Crystal  Symmetry  Case  Theory  ΔHf [eV/atom]  experiment
Ba3Sc4O9  P-31c, #163  -  hybrid DFT (HSE06)  -3.3  -
Ca2CuTaO6  P2_1/c, #14  -  DFT (r2SCAN)  -2.6  -
TiInC  Cmcm  -  DFT (r2SCAN)  -0.4  -
Cu3VO5  P2/m, #10  -  r2SCAN+U  -1.4  -
SbSeS5  P1  -  r2SCAN+rVV10  0.0  -
Pb2MnSi2O7Br  P4bm  -  hybrid DFT (HSE06)  -2.1  -
ScV4Pt5  P4/m, #83  -  DFT (PBEsol)  -0.7  -
Ti8OsCu2Te  C2/m  -  HSE06+D3  -0.3  -
Pt2ZnAl  I4/mmm, #139  -  DFT (r2SCAN)  -0.8  -
MgAl2O4  P21  -  DFT (r2SCAN)  -3.0  MgAl2O4 (spinel, Fd-3m): formation enthalpy = -2288 kJ/mol (298 K)
MnWO4(SeO3)  P2_1/c, #14  -  r2SCAN+U+rVV10  -1.6  -
Be4SiO3N2  Cmc2_1, #36  -  DFT (r2SCAN)  -2.3  -
ilmenite-type NiMnO3  -  -  r2SCAN+U  -1.7  -
NdRu2O5  Pnma, #62  -  DFT (r2SCAN)  -1.9  -
Ti4MoNi3  Im-3m, #229  -  DFT (r2SCAN)  -0.3  -
NbSeF2  Cmmm  -  DFT (r2SCAN)  -2.4  -
IrWO5  P-1, #2  -  r2SCAN+rVV10  -1.6  -
CuPd2F6  P2_1/c, #14  -  DFT (r2SCAN)  -1.5  -
LiPaUO6  C2/c, #15  -  DFT (r2SCAN)  -3.3  -
Bi2CoSnO6  C2/c, #15  -  r2SCAN+U+rVV10  -1.5  -
Ag2PtMoTe6  P3, #143  -  r2SCAN+rVV10  -0.2  -
MgAgGa3Bi4  P-43m, #215  -  r2SCAN+rVV10  0.1  -
Cs5Ag5ZnAs4  P2/m  -  r2SCAN+rVV10  -0.4  -
In2Hf2(Se2)(P2Se6)Se4  P-1, #2  -  DFT (r2SCAN)  -0.7  -
VPt2Al3  P-3m1, #164  -  DFT (r2SCAN)  -0.9  -
Co6NiPd  Fm-3m, #225  -  DFT (r2SCAN)  0.0  -
Ac2Ni2HfSb2F4  P-3m1  -  hybrid DFT (HSE06)  -2.5  -
Mg2VSe4F  P2_1/m, #11  -  r2SCAN+rVV10  -1.5  -
NbCuAu3As2  P-6, #174  spin-paired calculation  r2SCAN+rVV10  -0.1  -
Co8(AsPO7)(P2O7)3  P1, #1  -  r2SCAN+U  -2.0  -
Mg7Mn5V4O16  P-4m2  -  r2SCAN+U  -2.5  -
Co(CO3)F  C2/c, #15  -  r2SCAN+U+rVV10  -1.4  -